Computed values

compound & functional & remark & result \\
\hline
amorphous GeSbSeS (atomic ratio Ge:Sb:Se:S = 27:20:25:28) & DFT (r2SCAN) & a learned potential made the glass & static dielectric constant ε$_{0}$ 17.3 \\
amorphous In$_{30.8}$Zr$_{4.6}$Hf$_{3.1}$O$_{61.5}$ & r2SCAN+rVV10 & a learned potential made the glass & density (d) 6.916 g/cc; elastic modulus (E) 113 GPa; mean cationic coordination number ⟨CN⟩ 5.80; average nearest-neighbor bond length 2.153 Å; energy of formation -2.21 eV per atom \\
amorphous Ta88Si12 oxide & DFT (r2SCAN) & a learned potential made the glass & static dielectric constant ε$_{0}$ 16.2 \\
amorphous Al$_{15.8}$Ta$_{9.9}$Si$_{6.2}$Hf$_{2.4}$O$_{65.7}$ & DFT (r2SCAN) & a learned potential made the glass & static dielectric constant ε$_{0}$ 9.38 \\